Within ωB97M-V/SMD//B3LYP-D4 with no outer waters, the aqueous species Sn(OH)5(H2O)⁻ (octahedral, singlet) is found to have a lowest Wiberg index between tin and a hydroxo ligand of 0.54, a max Wiberg BO for Sn–hydroxo bonds of 0.56 and a tin–water Wiberg bond order (WBO) of 0.21.